DFT results

1. Q³ α-cristobalite SiO2(101) surface (4.9 SiOH nm⁻²), band of the O-C stretch of CH3 bonded to O (the lower in wavenumber of 2 such; one mode per cell) at the reacting site after the step Hf-O-H* + Ti(OMe)4 → Hf-O-Ti(OMe)3* + MeOH (earlier: HfCl4 binds at O-H and loses Cl as HCl, then H2O replaces the grafted group's Cl with OH, releasing HCl (three times)), 1.6 nm² cell: DFT (PBEsol) (remark: not checked against measurements; the product may have lower forms) infrared intensity per cell for polarization perpendicular to the surface 27 km/mol
2. clean α-Al2O3(0001) surface, band of the umbrella of CH3 bonded to N (3 modes per cell) at the reacting site after the step SiMe2(NMe2)2 → SiMe2(NMe2)* + NMe2*, 1.4 nm² cell: r²SCAN+rVV10 (remark: not checked against measurements; other bonds also changed, which the equation doesn't show; the product may have lower forms) infrared intensity per cell for polarization perpendicular to the surface 0.5 km/mol
3. β-Si3N4(0001) with 6.0 NH2 and 6.0 NH per nm², band of the N-H stretch of hydrogen-bonded NH bonded to two Si (one mode per cell) at the reacting site after the step N-H* + SiPh(OMe)3 → N-SiPh(OMe)2* + MeOH, 1.5 nm² cell: DFT (PBEsol) (remark: not checked against measurements; the product may have lower forms; rough, from few k-points) IR band intensity per simulation cell (sum over both field directions parallel to the surface) 1100 km/mol
4. otherwise H-covered Si(110), band of the antisymmetric C-H stretch of CH3 bonded to Si (2 modes per cell) at the reacting site after the step SiH3CH3(g) → SiH3* + CH3* (at two bonded surface atoms (bare Si and bare Si)), 1.3 nm² cell: r²SCAN+rVV10 (remark: not checked against measurements; the product may have lower forms) infrared intensity per cell for polarization perpendicular to the surface 0.1 km/mol
5. amorphous InGaZnO4 with 6.9 OH per nm², band of the bend of OH bonded to In and Zn (the higher in wavenumber of 2 such; one mode per cell) at the reacting site after the step O-H* + O-SiH2(NEt2)* → (O)2SiH2* + HNEt2 (earlier: SiH2(NEt2)2 binds at O-H and loses NEt2 as HNEt2), 1.2 nm² cell: DFT (PBEsol) (remark: not checked against measurements; one small patch, and a learned potential made the glass; the product may have lower forms; rough, from few k-points) IR band intensity per simulation cell (sum over both field directions parallel to the surface) 98 km/mol
6. pristine Mo(110), band of the C-H stretch of CH3 bonded to C (the lower in wavenumber of 2 such; one mode per cell) at the reacting site before the step Et* + H* → C2H6 (earlier: C2H6 dissociates at a bond to H), 1.1 nm² cell: DFT (PBEsol) (remark: not checked against measurements) infrared intensity per cell for polarization perpendicular to the surface 3.0 km/mol
7. pristine Ru(0001), band of the bend of OH bonded to three Ru (mixed with the antisymmetric Ru-O stretch of OH bonded to three Ru; 2 modes per cell) at the reacting site after the step H2O → OH* + H* (H2O dissociates at a bond to H), 1.0 nm² cell: DFT (PBEsol) (remark: not checked against measurements; the product may have lower forms) infrared intensity per cell for polarization perpendicular to the surface 0.0 km/mol
8. hydroxylated monoclinic HfO2(-111), with 2.3 terminal OH and 2.3 bridging OH per nm², band of the Hf-O stretch of OH bonded to Hf (one mode per cell) at the reacting site before the step O-H* + SiCl4 → O-SiCl3* + HCl, 1.3 nm² cell: rev-vdW-DF2 (remark: not checked against measurements; less sure, as it couples to atoms that were held) infrared intensity per cell for polarization perpendicular to the surface 25 km/mol